Calculated properties

We ran PBEsol on TaNbVN3 [P3] and found that its density of states within about 0.4 eV of the Fermi level is 0.210 states/eV per atom.

We ran PBE+SOC on TiTaC [Imma] and found that its density of states within about 0.4 eV of the Fermi level is 0.620 states/eV per atom.

When Ta_W (site 3 of 3) in ordered WGe0.4Si1.6 [C2/m] (doped with 20% tantalum) is calculated with optB88-vdW, the density of states within about 0.4 eV of the Fermi level is 0.226 states/eV per atom.

When Zr2Fe3Ga [P63/mmc] is calculated with PBEsol, the density of states within about 0.4 eV of the Fermi level is 0.712 states/eV per atom, the spin polarisation near the Fermi level is 2.46 % and the largest spin moment on one atom is 1.482 μB.

When a neutral Ti-on-Mo antisite in TiMoC2 [R-3m] (28-atom cell) is calculated with RPBE, the density of states within about 0.4 eV of the Fermi level is 0.358 states/eV per atom.

When MoSiC2 [R3m] is calculated with PBEsol, the density of states within about 0.4 eV of the Fermi level is 0.485 states/eV per atom.

When Ta_W in W2B [I4/mcm] (1 out of 16) is calculated with rev-vdW-DF2, the density of states within about 0.4 eV of the Fermi level is 0.532 states/eV per atom.

When TaNbO3 [Cm] is calculated with revTPSS, the density of states within about 0.4 eV of the Fermi level is 0.226 states/eV per atom.

When Sn_Si in orthorhombic PtSi (doped with 12.5% tin) is calculated with r2SCAN+rVV10, the density of states within about 0.4 eV of the Fermi level is 0.234 states/eV per atom.

We ran PBEsol on O_N (site 4 of 4) in Ta3W3N4 [P4mm] (doped with 12.5% oxygen) and found that its density of states within about 0.4 eV of the Fermi level is 0.304 states/eV per atom.

When Sn2Si4C5Ge [Cm] is calculated with SCAN, the density of states within about 0.4 eV of the Fermi level is 0.100 states/eV per atom.

When LiCo3Fe3Si3Ge [R3m] is calculated with rSCAN, the density of states within about 0.4 eV of the Fermi level is 0.586 states/eV per atom, the spin polarisation near the Fermi level is -38.20 % and the largest spin moment on one atom is 2.306 μB.

We ran r²SCAN on Fe_Cu in NiCuAl2 [Cm] (doped with 25% iron) and found that its density of states within about 0.4 eV of the Fermi level is 0.297 states/eV per atom, its spin polarisation near the Fermi level is -16.52 %, its net spin moment of the cell is 1.72 μB and its largest spin moment on one atom is 1.944 μB.

When V_Bi^{0} in Nb6BiSb [Pm-3] (32 atoms/cell) is calculated with r²SCAN, the density of states within about 0.4 eV of the Fermi level is 0.786 states/eV per atom.

We ran revPBE on Li3TlTeSe2 [P4/mmm] and found that its density of states within about 0.4 eV of the Fermi level is 0.324 states/eV per atom.

We ran LDA on rocksalt HfN [Fm-3m] (remark: doubtful) and found that its density of states within about 0.4 eV of the Fermi level is 0.283 states/eV per atom.

When V_Pb^{0} (site 2 of 2) in Ca3La3Pb2 [R-3m] (32 atoms/cell) is calculated with r²SCAN, the density of states within about 0.4 eV of the Fermi level is 0.854 states/eV per atom.

When BeZnTa6Ga2 [Amm2] is calculated with PBE, the density of states within about 0.4 eV of the Fermi level is 0.513 states/eV per atom.

When N_O (next to 1 Fe and 1 Ta) in Ba2FeTaO6 [P4/mmm] (doped with 16.7% nitrogen) is calculated with PBEsol, the density of states within about 0.4 eV of the Fermi level is 0.197 states/eV per atom, the spin polarisation near the Fermi level is -42.91 %, the net spin moment of the cell is 3.27 μB and the largest spin moment on one atom is 2.616 μB.

We ran PBEsol on Hf2ZrCN2 [Imm2] and found that its density of states within about 0.4 eV of the Fermi level is 0.247 states/eV per atom.

We ran revPBE on KRbCrF6 [F-43m] (remark: doubtful) and found that its density of states within about 0.4 eV of the Fermi level is 0.425 states/eV per atom and its spin polarisation near the Fermi level is 100 %.

When N_i^{0} in Al2Cu [P-3m1] (27 atoms/cell) is calculated with LDA, the density of states within about 0.4 eV of the Fermi level is 0.288 states/eV per atom.

When zincblende Sn0.5Ge0.5 is calculated with r²SCAN (remark: doubtful), the density of states within about 0.4 eV of the Fermi level is 0.038 states/eV per atom.

We ran r²SCAN on Hg_In in fcc In (1 out of 27) and found that its density of states within about 0.4 eV of the Fermi level is 0.428 states/eV per atom.

When InAu2Bi [P-6m2] is calculated with optB88-vdW, the density of states within about 0.4 eV of the Fermi level is 0.398 states/eV per atom, the shear modulus (Hill average) is 15.14 GPa, the Young's modulus (Hill average) is 42.40 GPa, the elastic constant C11 is 84.20 GPa, the elastic constant C12 is 66.98 GPa and the elastic constant C13 is 55.54 GPa.

When V_Ta^{0} in Ta2NbAl9 [C2/m] (24 atoms/cell) is calculated with PBE, the density of states within about 0.4 eV of the Fermi level is 0.217 states/eV per atom.

We ran GFN1-xTB (tight binding) on ordered Si0.5Ge0.5 [Iba2] and found that its density of states within about 0.4 eV of the Fermi level is 0.152 states/eV per atom and its energy of mixing from Si and Ge in the Ia-3 structure is -70.34 meV/atom.

When C_N (site 2 of 4) in HfZr5N6 [P2/m] (1 out of 12) is calculated with PBEsol, the density of states within about 0.4 eV of the Fermi level is 0.305 states/eV per atom.

When NbW2MoS8 [Cm] is calculated with PBE+D3(BJ), the density of states within about 0.4 eV of the Fermi level is 0.230 states/eV per atom.

We ran PBEsol on C40 TaSi2 and found that its density of states within about 0.4 eV of the Fermi level is 0.300 states/eV per atom.

We ran WC on Al4N3P [P3m1] and found that its density of states within about 0.4 eV of the Fermi level is 0.074 states/eV per atom.

When TiMoCN [P3m1] is calculated with PBEsol, the density of states within about 0.4 eV of the Fermi level is 0.660 states/eV per atom.